First-principles data

crystal  case  theory  remark  log10 of the net rate per site in s⁻¹, ignoring competing reactions (150 °C)  log10 of the net rate per site in s⁻¹, ignoring competing reactions (250 °C)  log10 of the net rate per site in s⁻¹, ignoring competing reactions (350 °C)  log10 of the net rate per site in s⁻¹, ignoring competing reactions (450 °C)
bare TiN(100)  reaction C2F3O2* → C2F3O* + O* at a full inhibitor layer of CF3COOH (bound by CF3COOH → C2O2F3* + ½ H2; 5.6 per nm²), 1.78 nm² cell  transition-state theory on optB88-vdW//r²SCAN+rVV10  r2SCAN+rVV10 missed its lab check on layers' densities and losses; faster ways of decomposing weren't searched; the loss may only thin the layer; the product can fall back, so it assumes a further step that takes 1 s; the products may lie far above their lowest places; with estimated vibrations  -27.0  -21.9  -18.4  -15.9